aqueous [Ti(C7H4O3)(OH)2(H2O)2], octahedral, singlet, ligand bound by 1 carboxyl O and 1 phenolic O; ligand, in any protonation state: salicylate
functional: ωB97M-V/SMD//B3LYP-D4 with 12 explicit outer waters
total intrinsic atomic orbital charge on the outer waters: 0.18 e

V_O near the SiO2/Si3N4 interface, 0.2 Å into the amorphous Si3N4 from interface 1
functional: HSE
remark: one site in one model; one charge is only metastable; the glass itself may hold the carrier; the defect moves or rebonds away from this site; this method missed its lab check
transition level above valence band of amorphous Si3N4 (+2/0): -0.19 eV
transition level above valence band of amorphous Si3N4 (+1/0): -0.81 eV

the reaction Mo(Cp)* → Mo* + (Cp)* on Si-terminated tetragonal MoSi2(112)
functional: RPBE//rev-vdW-DF2
remark: this method puts whole depositions too far uphill; the surface itself rearranges
reaction energy (each species adsorbed separately): 2.31 eV

vacant O site near the interface of SiO2 on the (001) surface of Si0.75Ge0.25 strained to Si, 2.7 Å into the amorphous SiO2 from interface 1, at a site bonded to 2 Si
functional: HSE
remark: one site in one model; this method missed its lab check
isotropic Si-29 hyperfine coupling of the atom with the most spin (charge state +1): -1094.2 MHz

the gas-phase insertion SiCl(CH3)3 + SiCl2 → CH3Si(CH3)2SiCl3
functional: PW6B95-D3(BJ)//ωB97X-D3(BJ)
reaction enthalpy at 298 K: -130.4 kJ/mol

N on O's site near the interface of amorphous Al2O3 on amorphous InGaZnO4, 6.5 Å into the amorphous InGaZnO4 from interface 1
functional: TASK
remark: one site in one model; shallow levels aren't counted; includes a wider rearrangement of the stack
stable charge with the Fermi level at the VBM of amorphous InGaZnO4: 4 e
stable charge with the Fermi level at the CBM of amorphous InGaZnO4: -1 e

Al,Ge-codoped m-ZrO2 (P21/c), 6.25% Al and 3.12% Ge per cation site, compensating V_O on 1.56% of O sites, stress-free, one quasi-random Zr29Al2GeO63 cell
functional: r2SCAN+rVV10
remark: not checked against measurements; the polar phase is strongly distorted
energy relative to the polar Pca21 phase: -18.4 meV per formula unit

bare Cu(100), ordered monolayer of the amine C18H39N (R-NH2 → RNH2*, R = octadecyl), 3.94 molecules per nm², 1 per cell
functional: BEEF-vdW on rev-vdW-DF2 geometries
remark: not checked against measurements
reaction energy per molecule (from the uncoated surface and the gas, negative if favourable): -1.46 eV
work function of the uncoated surface: 4.73 eV

surface reaction MoCl5(ads) + SiI3(ads) → MoCl4(ads) + SiClI3(ads) on Si-terminated Mo3Si(110)
functional: r2SCAN+rVV10//rev-vdW-DF2
remark: this method puts whole depositions too far uphill
reaction energy (each species adsorbed separately): -0.02 eV

(100)-oriented silicon (2×1 surface, 1 NH2 + 1 H on each dimer, all NH2 on one side of the dimer row), etch step (*Si)2(*SiH)Si(NH2) + HF(g) + HF(g) → (*Si)2SiF(NH2) + *SiH2 + HF(g) (HF breaking the Si-Si dimer bond, with a second HF as the proton's relay), 1.18 nm² cell
functional: r2SCAN+rVV10
change in the cell's outward dipole (after the step, with any gaseous product gone, from the surface before the step): 0.04 e Å

zinc-blende SiGe (F-43m, #216), point defect H_i, an ordered alloy, charge +1
functional: r²SCAN
remark: such values missed their lab check; one k-point can split like atoms by about 0.3 eV
initial-state Ge 2p binding-energy shift from the perfect crystal (one atom 1.7 Å from the defect's centre): 0.97 eV
initial-state Ge 2p binding-energy shift from the perfect crystal (mean over 3 atoms 3.1 Å from the defect's centre): 0.31 eV
initial-state Ge 2p binding-energy shift from the perfect crystal (mean over 3 atoms 4.1 Å from the defect's centre): 0.29 eV

aqueous cleavage of the Hf-O bond of Hf(OH)3-OTi(OH)3 (a cluster model of doped or mixed HfO2) by H2O2 (keeping its O-O bond), 3 further explicit waters, etchant at 1 mol/L, an alternative to the lowest path found, a path on which the metal first binds the new group
functional: ωB97M-V/C-PCM//B3LYP-D4
remark: this method missed its lab check; the metal has fewer neighbors than in many solids, so may react far more easily than its film; the metal may hold too few waters; ωB97M-V's barriers on metals are below measured ones; forms with a further bridge, which can be much lower, were left out
Gibbs energy barrier at 25 °C (largest rise from the reactants or any minimum reached first): 96.8 kJ/mol

a 3-atom Rh cluster on bare TaC(100), lowest flat-lying form
functional: r2SCAN+rVV10
shortest Rh-Rh distance within the cluster: 2.66 Å
shortest distance to a surface C atom: 1.89 Å
net Bader charge on the cluster: -1.13 e
net Hirshfeld spin moment on the cluster: 0.0 μB
adhesion energy against the free cluster frozen in this shape (positive if bound): 12.14 eV

a free-standing (010) film of 6 cation layers cut from polar orthorhombic (Pca21) HfO2, polar axis c, with 2 H2O taken up on each face per 26 Å² cell
functional: HSE06 on r2SCAN+rVV10 geometries
remark: this method missed its lab check; sensitive to the arrangement of H; the k-mesh can miss a band edge
ionisation energy (from the bulk band edge, mean of both faces): 8.05 eV

AlN, point defect Si_Al, charge +1, no free-carrier scattering, 1e20 defects/cm³
functional: HSE06 (partly with r2SCAN force constants) + T-matrix and Boltzmann transport
remark: the same calculation in r2SCAN missed its lab check on dopants that give free carriers; the defect's scattering is probably a little low
lattice thermal conductivity at 300 K (perpendicular to c): 313 W/(m K)
lattice thermal conductivity at 300 K (along c): 285 W/(m K)

TiSi (Pnma, #62), interstitial nitrogen diffusion, in the slowest direction, along [001]
functional: PBEsol + harmonic transition-state theory on rescaled r2SCAN geometries and vibrations
remark: not checked against measurements
log10 of the diffusivity in m²/s (100 °C): -28.3
log10 of the diffusivity in m²/s (400 °C): -18.5
log10 of the diffusivity in m²/s (800 °C): -14.0
activation energy of diffusion (Arrhenius slope at 400 °C): 1.62 eV
log10 of the diffusion prefactor D0 in m²/s (400 °C): -6.4